First-principles data

We ran r2SCAN on HSE06 geometries on the B_N–N_B pair in hexagonal BN (at the measured lattice, charge +1, spin 1/2, about Cs symmetry, nucleus: B with 3 N at 1.37 to 1.45 Å, 1.45 Å from the atom with the most spin) and found that its quadrupole coupling eQVzz/h of ¹¹B is 3.75 MHz and its net spin on the atom (in its Voronoi cell) is 0.012 electrons.